{"compound": "beta-silicon nitride", "space_group": "P63/m", "system": "sulfur substituting for nitrogen, on the N site with 3 Si neighbours at a mean 1.73 Å, net spin 1 μB at charge 0 and 0 μB at charge -1", "method": "HISS", "remark": "one charge is never the lowest (negative U); this method missed its lab check", "ε(0/-) − E_v [eV]": 4.36, "E_c − ε(0/-) [eV]": 2.26}
{"compound": "m-hafnium oxide", "system": "mercury substituting for hafnium, net spin 0 μB at charge +2 and 1 μB at charge +1", "method": "DFT-HSE06", "ε(2+/+) − E_v [eV]": 0.91, "E_c − ε(2+/+) [eV]": 4.81}
{"compound": "4H-SiC", "space_group": "P63mc", "system": "Cd on Si's site, in its lowest form at each charge", "method": "DFT-HSE06", "remark": "not checked against measurements", "ε(0/-) − E_v [eV]": 1.04, "pressure coefficient of the (0/-1) transition level relative to the valence band maximum [meV/GPa]": 3, "pressure coefficient of E_C − ε(0/-1) [meV/GPa]": -1}
{"compound": "Mo on S's site in free-standing monolayer MoS2 (2H) under 2% biaxial compression", "method": "r2SCAN+rVV10", "remark": "such values missed their lab check", "ε(+/0) − E_v [eV]": 0.50, "E_c − ε(+/0) [eV]": 1.53, "CTL (+1/0) w.r.t. vacuum [eV]": -5.61, "ε(0/-) − E_v [eV]": 1.49, "E_c − ε(0/-) [eV]": 0.54, "CTL (0/-1) w.r.t. vacuum [eV]": -4.62}
{"compound": "2H-MoTe2 (monolayer, free-standing), defect: CN_Te", "method": "r2SCAN+rVV10", "remark": "such values missed their lab check", "ε(-/2-) − E_v [eV]": 1.70, "E_c − ε(-/2-) [eV]": -0.52, "CTL (-1/-2) w.r.t. vacuum [eV]": -3.38}
{"compound": "diamond cubic silicon", "system": "scandium in an interstitial position, in its lowest form at each charge", "method": "DFT-r2SCAN", "remark": "one charge would lose its carrier to a band", "ε(3+/2+) − E_v [eV]": -0.09, "pressure coefficient of the (+3/+2) transition level relative to the valence band maximum [meV/GPa]": -12, "pressure coefficient of E_C − ε(+3/+2) [meV/GPa]": -6}
{"compound": "IGZO", "space_group": "P2/m", "system": "nitrogen in an interstitial position, with its cations ordered, in its lowest form at each charge", "method": "DFT-r2SCAN", "remark": "not checked against measurements", "ε(2+/0) − E_v [eV]": 0.88, "pressure coefficient of the (+2/0) transition level relative to the valence band maximum [meV/GPa]": -18, "pressure coefficient of E_C − ε(+2/0) [meV/GPa]": 38}